DFT results

When Ni(tmeda)Cl2 adsorbed on Ni/Si-terminated NiSi(111) precovered with 2.6 H per nm² (1.54 nm² cell, tmeda: tetramethylethylenediamine) is calculated with RPBE//rev-vdW-DF2 (remark: the same calculation in rev-vdW-DF2 missed its lab check on clean surfaces; an adsorbed state may be short-lived; it may split as it lands; may be bound too weakly, as this method favours another spin; it binds differently on the clean surface), the E_ads − E_ads(clean surface), positive if weaker is 0.42 eV.